DFT results

We ran r2SCAN+rVV10 on a free-standing (0001) film of 6 cation layers cut from wurtzite (P63mc) GaN (2×2 cell, with 3 × (OH⁻ added on the positive face and H⁺ added on the negative face) per 35 Å² cell) (remark: not checked against measurements) and found that its in-plane surface stress τ in the direction of the 6.37 Å cell vector (positive in tension) is 0.14 N/m, its surface stress τ transverse to the 6.37 Å unit-cell edge (τ > 0 tensile) is 0.87 N/m and its absolute value of the shear surface stress τ_xy with x parallel to the 6.37 Å lattice vector is 0.78 N/m.